Q: What does GGA-PBEsol give for the band of the torsion of OH bonded to Si (one mode per cell) at the reacting site before the step O-Ru(C5H5)(CO)2* + H2O → O-Ru(OH)(CO)2* + CpH (earlier: RuCpEt(CO)2 binds at O-H and loses Et as C2H6) on α-cristobalite SiO₂(101) surface with 4.9 single silanol groups per nm² (A_cell = 1.6 nm²) (remark: such values missed their lab check in r2SCAN+rVV10; less sure, as it couples to atoms that were held)?
A: The harmonic wavenumber is 611 cm-1.